Hf3Nb3Ru10B4 (Amm2, #38)
functional: r2SCAN meta-GGA
mean Bader basin volume (Hf): 12.4 Å³
mean Bader basin volume (Nb): 12.6 Å³
mean Bader basin volume (Ru): 16.5 Å³
mean Bader basin volume (B): 7.7 Å³

C9H3N3 (C2/c, #15)
functional: r2SCAN+rVV10
mean Bader basin volume (C): 12.3 Å³
mean Bader basin volume (H): 4.6 Å³
mean Bader basin volume (N): 15.8 Å³

SrBe2Si2O7 (Pmn2_1, #31)
functional: r2SCAN meta-GGA
mean Bader basin volume (Sr): 17.9 Å³
mean Bader basin volume (Be): 1.4 Å³
mean Bader basin volume (Si): 2.7 Å³
mean Bader basin volume (O): 14.5 Å³

Sc2PdPtSb2 (Pm, #6)
functional: r2SCAN meta-GGA
mean Bader basin volume (Sc): 11.4 Å³
mean Bader basin volume (Pd): 22.9 Å³
mean Bader basin volume (Pt): 26.4 Å³
mean Bader basin volume (Sb): 27.8 Å³

PtCrSbO6 (P4_2nm, #102)
functional: r2SCAN+U
mean Bader basin volume (Pt): 12.3 Å³
mean Bader basin volume (Cr): 7.7 Å³
mean Bader basin volume (Sb): 9.0 Å³
mean Bader basin volume (O): 11.4 Å³

TmNiAl4 (Cmcm, #63)
functional: r2SCAN meta-GGA
mean Bader basin volume (Tm): 16.0 Å³
mean Bader basin volume (Ni): 27.5 Å³
mean Bader basin volume (Al): 14.1 Å³

La6Co3Te (P2_1/m, #11)
functional: r2SCAN meta-GGA
mean Bader basin volume (La): 27.2 Å³
mean Bader basin volume (Co): 26.3 Å³
mean Bader basin volume (Te): 42.7 Å³

TiNb5C4 (C2/m, #12)
functional: r2SCAN meta-GGA
mean Bader basin volume (Ti): 7.9 Å³
mean Bader basin volume (Nb): 14.8 Å³
mean Bader basin volume (C): 11.7 Å³

YNi2Cu3 (P6/mmm, #191)
functional: r2SCAN meta-GGA
mean Bader basin volume (Y): 14.7 Å³
mean Bader basin volume (Ni): 13.5 Å³
mean Bader basin volume (Cu): 13.9 Å³

BaPt2Si2 (C2/c, #15)
functional: r2SCAN meta-GGA
mean Bader basin volume (Ba): 26.5 Å³
mean Bader basin volume (Pt): 27.6 Å³
mean Bader basin volume (Si): 13.1 Å³

K2Zr6O13 (C2/m)
functional: r2SCAN meta-GGA
mean Bader basin volume (K): 20.9 Å³
mean Bader basin volume (Zr): 10.6 Å³
mean Bader basin volume (O): 16.5 Å³

ZnMnAl4Se8 (P-4)
functional: r2SCAN+rVV10
mean Bader basin volume (Zn): 14.7 Å³
mean Bader basin volume (Mn): 15.0 Å³
mean Bader basin volume (Al): 6.3 Å³
mean Bader basin volume (Se): 35.5 Å³